{"formula": "Ba2NiAs2", "sg": "C2/m", "xc": "r²SCAN+rVV10", "barium 5p occupation number per atom": 6.0, "Ba 5p-band center vs. EF (occupied states) [eV]": -13.42, "nickel 3d occupation number per atom": 9.0, "Ni 3d-band center vs. EF (occupied states) [eV]": -1.40, "arsenic 4s occupation number per atom": 1.8, "As 4s-band center vs. EF (occupied states) [eV]": -10.17}
{"formula": "Ca2Cu5Al5", "sg": "Pmmm", "xc": "r2SCAN meta-GGA", "copper 3d occupation number per atom": 9.7, "Cu 3d-band center vs. EF (occupied states) [eV]": -3.43, "aluminum 3p occupation number per atom": 2.8, "Al 3p-band center vs. EF (occupied states) [eV]": -3.10}
{"formula": "Sr3AsBrCl2", "sg": "P4/mmm", "xc": "r²SCAN+rVV10", "arsenic 4s occupation number per atom": 1.8, "arsenic 4s band centre (filled states only, valence band top at zero) [eV]": -9.02, "arsenic 4p occupation number per atom": 5.1, "arsenic 4p band centre (filled states only, valence band top at zero) [eV]": -0.93, "bromine 4p occupation number per atom": 5.8, "bromine 4p band centre (filled states only, valence band top at zero) [eV]": -4.13}
{"formula": "Ca2Zn3Bi4", "sg": "Cmce", "xc": "r²SCAN+rVV10", "zinc 3d occupation number per atom": 10, "Zn 3d-band center vs. EF (occupied states) [eV]": -7.48, "bismuth 6s occupation number per atom": 1.9, "Bi 6s-band center vs. EF (occupied states) [eV]": -10.93, "bismuth 6p occupation number per atom": 4.3, "Bi 6p-band center vs. EF (occupied states) [eV]": -2.49}
{"formula": "Na2HgPtI6", "sg": "P1", "xc": "r²SCAN+rVV10", "mercury 5d occupation number per atom": 9.9, "mercury 5d band centre (filled states only, valence band top at zero) [eV]": -6.62, "platinum 5d occupation number per atom": 8.9, "platinum 5d band centre (filled states only, valence band top at zero) [eV]": -1.86, "iodine 5p occupation number per atom": 5.4, "iodine 5p band centre (filled states only, valence band top at zero) [eV]": -1.94}
{"formula": "Rb3TlO2", "sg": "Pmmn", "xc": "r²SCAN+rVV10", "oxygen 2p occupation number per atom": 5.2, "oxygen 2p band centre (filled states only, valence band top at zero) [eV]": -0.98}
{"formula": "NiPt3Al4", "sg": "R3", "xc": "r2SCAN meta-GGA", "nickel 3d occupation number per atom": 9.0, "Ni 3d-band center vs. EF (occupied states) [eV]": -1.67, "platinum 5d occupation number per atom": 9.0, "Pt 5d-band center vs. EF (occupied states) [eV]": -4.19, "aluminum 3p occupation number per atom": 2.2, "Al 3p-band center vs. EF (occupied states) [eV]": -4.47}
{"formula": "(NH4)2Mo4O13", "sg": "P-1", "xc": "r²SCAN+rVV10", "oxygen 2p occupation number per atom": 4.7, "oxygen 2p band centre (filled states only, valence band top at zero) [eV]": -1.99}
{"formula": "Gd2AlGe6", "sg": "C2/m", "xc": "r2SCAN meta-GGA", "gadolinium 5d occupation number per atom": 2.2, "Gd 5d-band center vs. EF (occupied states) [eV]": -3.03, "gadolinium 4f occupation number per atom": 7.1, "Gd 4f-band center vs. EF (occupied states) [eV]": -5.71, "aluminum 3p occupation number per atom": 2.0, "Al 3p-band center vs. EF (occupied states) [eV]": -5.24}
{"formula": "Bi3ScO6", "sg": "P21/c", "xc": "r2SCAN meta-GGA", "oxygen 2p occupation number per atom": 5.0, "oxygen 2p band centre (filled states only, valence band top at zero) [eV]": -2.64}
{"formula": "Ba14SrIr", "sg": "Imm2", "xc": "r2SCAN meta-GGA", "barium 5p occupation number per atom": 6.0, "Ba 5p-band center vs. EF (occupied states) [eV]": -14.71, "iridium 5d occupation number per atom": 8.8, "Ir 5d-band center vs. EF (occupied states) [eV]": -1.92}
{"formula": "Mn2FeGeC", "sg": "C2/m", "xc": "r2SCAN meta-GGA", "manganese 3d occupation number per atom": 5.6, "Mn 3d-band center vs. EF (occupied states) [eV]": -2.98, "iron 3d occupation number per atom": 6.6, "Fe 3d-band center vs. EF (occupied states) [eV]": -3.06, "germanium 4s occupation number per atom": 1.6, "Ge 4s-band center vs. EF (occupied states) [eV]": -9.46}
{"formula": "Hf4ZnGa3", "sg": "Pmm2", "xc": "r2SCAN meta-GGA", "hafnium 5d occupation number per atom": 3.1, "Hf 5d-band center vs. EF (occupied states) [eV]": -1.74, "zinc 3d occupation number per atom": 9.9, "Zn 3d-band center vs. EF (occupied states) [eV]": -7.27, "gallium 4s occupation number per atom": 1.1, "Ga 4s-band center vs. EF (occupied states) [eV]": -6.90}
{"formula": "LaPdCuAs2", "sg": "I-4m2", "xc": "r2SCAN meta-GGA", "lanthanum 5d occupation number per atom": 2.1, "lanthanum 4f occupation number per atom": 0.2, "La 4f-band center vs. EF (occupied states) [eV]": -1.85, "palladium 4d occupation number per atom": 9.2, "Pd 4d-band center vs. EF (occupied states) [eV]": -3.60, "copper 3d occupation number per atom": 9.7}
{"formula": "CaYRhGe2", "sg": "C2/m", "xc": "r2SCAN meta-GGA", "yttrium 4d occupation number per atom": 2.1, "Y 4d-band center vs. EF (occupied states) [eV]": -2.49, "rhodium 4d occupation number per atom": 8.4, "Rh 4d-band center vs. EF (occupied states) [eV]": -2.71, "germanium 4s occupation number per atom": 1.4, "Ge 4s-band center vs. EF (occupied states) [eV]": -8.74}
{"formula": "ScGeSe", "sg": "P4/nmm", "xc": "r2SCAN meta-GGA", "scandium 3d occupation number per atom": 1.8, "germanium 4s occupation number per atom": 1.4, "Ge 4s-band center vs. EF (occupied states) [eV]": -8.23, "germanium 4p occupation number per atom": 2.8, "selenium 4p occupation number per atom": 4.7, "Se 4p-band center vs. EF (occupied states) [eV]": -3.12}